Simulation summary

When a freestanding NW (wire axis ∥ [100], D = 0.96 nm) of cubic OsAl (Pm-3m) (Al8Os8 per period, 16 atoms in total) is calculated with DFT-r2SCAN, the fraction of bulk bonds broken in the ideal cut (bond cutoff 3.12 Å) is 27 % and the fraction of atoms with CN < CN_bulk in the ideal bulk-truncated structure is 75 %.
When a freestanding NW (wire axis ∥ [100], D = 1.3 nm) of orthorhombic hafnium disilicide (Cmcm) (Hf10Si20 per period, 30 atoms in total) is calculated with DFT-r2SCAN, the fraction of bulk bonds broken in the ideal cut (bond cutoff 3.23 Å) is 20 % and the fraction of atoms with CN < CN_bulk in the ideal bulk-truncated structure is 57 %.
When a freestanding NW (wire axis ∥ [0001], D = 0.87 nm) of hexagonal tantalum disilicide (P6222) (Ta9Si18 per period, 27 atoms in total) is calculated with DFT-r2SCAN, the fraction of bulk bonds broken in the ideal cut (bond cutoff 3.13 Å) is 30 % and the fraction of atoms with CN < CN_bulk in the ideal bulk-truncated structure is 81 %.
When a freestanding NW (wire axis ∥ [100], D = 1.47 nm) of orthorhombic titanium disilicide (Cmcm) (Ti14Si28 per period, 42 atoms in total) is calculated with DFT-r2SCAN, the fraction of bulk bonds broken in the ideal cut (bond cutoff 3.1 Å) is 16 % and the fraction of atoms with CN < CN_bulk in the ideal bulk-truncated structure is 48 %.
We ran DFT-r2SCAN on a freestanding NW (wire axis ∥ [100], D = 0.75 nm) of tetragonal Ru2Al3 (I4/mmm) (Al6Ru4 per period, 10 atoms in total) and found that its fraction of bulk bonds broken in the ideal cut (bond cutoff 3.18 Å) is 34 % and its fraction of atoms with CN < CN_bulk in the ideal bulk-truncated structure is 90 %.
We ran DFT-r2SCAN on a freestanding NW (wire axis ∥ [110], D = 1.46 nm) of cubic platinum dialuminide (Fm-3m) (Al27Pt14 per period, 41 atoms in total) and found that its fraction of bulk bonds broken in the ideal cut (bond cutoff 3.07 Å) is 17 % and its fraction of atoms with CN < CN_bulk in the ideal bulk-truncated structure is 59 %.